{"compound": "rhombohedral lanthanum(II) bromide", "space_group": "R3m, No. 160", "method": "HSE06+D3(BJ)", "remark": "doubtful: the average over energy may be far from the value at the Fermi level itself, and can even change the other way", "density of states within about 0.2 eV of the Fermi energy [states/eV per atom]": 1.209}
{"compound": "rhombohedral Mg2HgZn2Te5", "space_group": "R3m, No. 160", "method": "r2SCAN+SOC", "mean atomic volume [Å³/atom]": 31.9}
{"compound": "monoclinic Mg4InGaP2N8", "space_group": "Pm, No. 6", "method": "DFT (PBEsol)", "heat of formation [eV per atom]": -0.82}
{"compound": "cubic NbMo3", "space_group": "Fm-3m, No. 225", "method": "PET-OMat-S (machine-learned potential)", "Voigt–Reuss–Hill shear modulus [GPa]": 92.25, "Hill-averaged Young's modulus [GPa]": 244.2, "elastic modulus C11 [GPa]": 401.8, "elastic modulus C12 [GPa]": 144.8, "elastic modulus C44 [GPa]": 73.72, "ν (Hill average)": 0.323}
{"compound": "SrAg2Te2", "space_group": "P-3m1", "method": "MACE-MPA-0 (machine-learned potential)", "lowest zone-centre optic mode frequency (negative when imaginary) [cm^-1]": 28.10}
{"compound": "In2GaBBi2Sb2", "space_group": "Pmm2", "method": "PET-OMAD-S (machine-learned potential)", "lowest zone-centre optic mode frequency (negative when imaginary) [cm^-1]": 30.78}
{"compound": "tetragonal Na2TlPO4", "space_group": "I-42m, No. 121", "method": "hybrid DFT (HSE06)", "heat of formation [eV per atom]": -2.05}
{"compound": "rhombohedral NaBrCl2", "space_group": "R-3m, No. 166", "method": "DFT (r2SCAN)", "remark": "doubtful: it relaxed to a cell whose proportions differ from the given one's by over 8%", "heat of formation [eV per atom]": -0.98}
{"compound": "ilmenite zinc tin trioxide", "method": "DFT (PBEsol)", "mean atomic volume [Å³/atom]": 11.4}
{"compound": "tetragonal Si5C3Ge2", "space_group": "I-4m2, No. 119", "method": "GFN1-xTB (tight binding)", "elastic-constant Debye temperature TD [K]": 624.5}
{"compound": "tetragonal Sr2Cu2InSi", "space_group": "P4mm, No. 99", "system": "on the lattice of Sr2Ir2InSi", "method": "DFT (PBEsol)", "ρ × λ parallel to the c axis [10⁻¹⁶ Ω m²]": 51.30}
{"compound": "monoclinic KTlPbI4", "space_group": "Cm, No. 8", "method": "AM05", "Voigt–Reuss–Hill shear modulus [GPa]": 6.09, "Hill-averaged Young's modulus [GPa]": 15.38, "maximum phonon frequency at Γ (simulation cell) [cm^-1]": 101.3, "formation energy referenced to the C2/m phases of Tl2PbI4 and K2PbI4 [meV atom⁻¹]": -0.259, "ν (Hill average)": 0.263, "isotropic aggregate VP [km/s]": 1.912}
{"compound": "orthorhombic SrScInO4", "space_group": "Cmc21, No. 36", "method": "DFT (PBEsol)", "heat of formation [eV per atom]": -2.70}
{"compound": "tetragonal CsSrSb", "space_group": "P4/nmm, No. 129", "method": "PET-OMat-S+D3(BJ) (machine-learned potential)", "B0 [GPa]": 16}
{"compound": "orthorhombic SnSi2C3", "space_group": "Imm2, No. 44", "method": "GAM", "formation energy referenced to the F-43m phases of SiC and SnC [meV atom⁻¹]": 80.90}
{"compound": "tetragonal MoSnS4", "space_group": "I-4, No. 82", "method": "PET-OMat-S (machine-learned potential)", "remark": "without LO-TO splitting", "highest optical phonon frequency at Γ [cm^-1]": 426}